DFT results

clean Au(111), ordered monolayer of the alkyne C8H6 (R-C≡CH → RCC* + ½ H2, R = phenyl), Γ = 3.92 molecules nm⁻², 2/cell by r²SCAN+rVV10 on rev-vdW-DF2 geometries (remark: not checked against measurements; without the herringbone reconstruction) => per-molecule reaction energy ΔEr (from the uncoated surface and gaseous reactant, ΔEr < 0 favorable) -0.30 eV, work function Φ of the uncoated substrate 5.30 eV
α-quartz SiO2, carbon on the oxygen site complexed with potassium at an interstitial site (C_{O}–K_{i}), energetically preferred configuration in each charge state by DFT-r2SCAN (remark: not checked against measurements) => E(+1/0) - E_VBM 2.59 eV
monoclinic ZnGaInO4 [P2/m], aluminum on the gallium site complexed with a missing zinc atom (Al_{Ga}–V_{Zn}), cation-ordered structure, total magnetic moment 1 μB for q = -1 and 0 μB for q = -2 by DD-r²SCAN (remark: one charge is never the lowest (negative U)) => E(-1/-2) - E_VBM 1.81 eV, E_CBM - E(-1/-2) 2.27 eV
MnCl2(10-14), reaction Mn* + 2 Cl* + HCOOH(g) → Mn vacancy + MnCl(HCOO)(g) + HCl(g) at a top Mn atom (originally bonded to 5 Cl), 1.58 nm² cell by r²SCAN+rVV10 (remark: this method missed its lab check on which materials etch) => net reaction energy per atom removed 3.02 eV
an extra Fe atom in organosilicate glass (SiCOH) with CH2 as a quarter of its bridges, charge 0, mean over cells by DFT-r2SCAN (remark: the glass is a bond-switching model) => Fe Bader charge, initial configuration of migration 1.06 e, total magnetic moment in the initial state of migration 4 Bohr magnetons, nearest-neighbor distance of Fe in the initial state of migration 1.62 Å, E_strain(IS) of the amorphous host, migration 4.93 eV
an O vacancy in amorphous In-Ga-Zn oxide (In:Ga:Zn = 1:1:2), 162-atom sample no. 4 by HSE06 (relaxed in HSE06) + transition-state theory with r²SCAN prefactors (remark: a learned potential made the glass; not checked against measurements; corrected for the glass's own relaxation) => common logarithm of the defect's diffusion coefficient in cm² s⁻¹, charge state +2, 100 °C -17.9, common logarithm of the defect's diffusion coefficient in cm² s⁻¹, charge state +2, 200 °C -14.6, common logarithm of the defect's diffusion coefficient in cm² s⁻¹, charge state +2, 300 °C -12.4, common logarithm of the defect's diffusion coefficient in cm² s⁻¹, charge state +2, 400 °C -10.8
near-interface oxygen vacancy in a-Y2O3/a-SiO2, 1.3 Å into the amorphous Y2O3 from interface 1, total charge 0, reaction: among the atoms of the O vacancy + H2, a step that breaks Y-O, Y-H, Y-O and Y-H and forms Y-H, Y-O, Y-H and Y-H by r²SCAN+rVV10 + transition-state theory with a kT/h prefactor (remark: one path at one site in one model; a more direct path may be much lower; an end point may not be fully relaxed; more than one step, with one saddle converged; the path dips below its end; not checked against measurements) => log10(k_rev/s⁻¹) with zero-point energy correction at 125 °C -2.9, log10(k_rev/s⁻¹) with zero-point energy correction at 400 °C 3.8
α-Al2O3, calcium on the aluminum site complexed with silicon on the aluminum site (Ca_{Al}–Si_{Al}), net charge -2 e by DFT-r2SCAN => net atomic charge from Bader analysis for one O atom 3.2 Å from the center of the defect -1.64 e, average Bader charge of 2 O atoms 3.4 Å from the defect center -1.67 e, net atomic charge from Bader analysis for one Al atom 3.5 Å from the center of the defect 2.52 e, net atomic charge from Bader analysis for one O atom 3.7 Å from the center of the defect -1.62 e, net atomic charge from Bader analysis for one O atom 4.0 Å from the center of the defect -1.64 e
bare, unpassivated (100) MgO, C atom (bonded to 3 F and C; C-F 1.32 to 1.37 Å, C-C 1.54 Å) of intact adsorbed hexafluoroacetylacetone (enol), adsorbed at a surface density of 0.71 × 10¹⁴ per cm² by r²SCAN on r²SCAN+rVV10 geometries (remark: at best metastable, as a reacted form is lower; a bond of the surface opens; less sure, as electrons probably drifted into a level that the hole pulls down) => net Bader charge of the core-ionized carbon atom, core-hole charge included 0.88 e, gain in QTAIM electron population of the adsorbate due to the core hole (exaggerates the charge transfer) 0.19
adsorbed CH3CH2CH2N(CH3)CH3 → adsorbed CH3CHCH2N(CH3)CH3 + adsorbed H on θ-CuAl2(101) with Al/Cu termination by optB88-vdW//rev-vdW-DF2 (remark: not checked against measurements) => energy of reaction with all species adsorbed separately 0.44 eV
monoclinic HfO2, barium on the hafnium site complexed with a missing oxygen atom (Ba_{Hf}–V_{O}), charge -1, spin 1/2, on the O site with 3 Hf at a mean 2.08 Å, about C1 symmetry, nucleus: Hf with 6 O at 1.99 to 2.24 Å, 3.59 Å from the atom with the most spin by DFT-HSE06 (remark: hardly checked against measurements for such a metal; the orbital term is left out, and may be large; the isotropic part lacks core polarization) => ¹⁷⁷Hf isotropic hyperfine parameter a_iso 128 MHz, ¹⁷⁷Hf anisotropic hyperfine parameter b (A∥ = a + 2b) 11.9 MHz
amorphous multicomponent oxide with In, Ga and Zn cations in a mole ratio of 1:2:1, Zn atom (bonded to 4 O and 1 H; to 6 O without the defect; 2.05 Å from the defect) at an O vacancy holding two H (charge 0; as two H on metals; the missing O was bonded to 2 Ga and 1 Zn; nearest metals Ga at 1.7 Å, Zn at 2.6 Å, Ga at 2.6 Å, Ga at 3.1 Å and Ga at 3.1 Å) by HSE06 on r²SCAN geometries (remark: such values missed their lab check; a learned potential made the glass; includes a lasting rearrangement of the glass) => ⁶⁷Zn quadrupole coupling C_Q (eQV_zz/h) 19.0 MHz